DFT results

isolated neutral N–Zr atom pair, lowest potential curve found, separated-atom asymptote set to zero | scalar-relativistic CCSD(T) (remark: not checked against measurements) | interaction energy (1.4 Å apart) -2.598 eV | interaction energy (1.5 Å apart) -4.634 eV
isolated neutral Sr–Tl atom pair, lowest potential curve found, separated-atom asymptote set to zero | scalar-relativistic PBE0 (remark: not checked against measurements) | interaction energy (0.8 Å apart) 702.4 eV | interaction energy (0.9 Å apart) 433.5 eV | interaction energy (1 Å apart) 274.4 eV
isolated neutral Rh–Os atom pair, lowest potential curve found, separated-atom asymptote set to zero | scalar-relativistic Hartree-Fock (remark: not checked against measurements) | interaction energy (0.4 Å apart) 7725.3 eV | interaction energy (0.45 Å apart) 5347.5 eV | interaction energy (0.5 Å apart) 3785.1 eV | interaction energy (0.6 Å apart) 2046.4 eV | interaction energy (0.7 Å apart) 1173.8 eV | interaction energy (0.8 Å apart) 683.6 eV
isolated neutral Be–Ru atom pair, lowest potential curve found, separated-atom asymptote set to zero | scalar-relativistic CCSD(T) (remark: not checked against measurements) | interaction energy (1.5 Å apart) 0.664 eV | interaction energy (1.6 Å apart) -0.533 eV | interaction energy (1.8 Å apart) -1.548 eV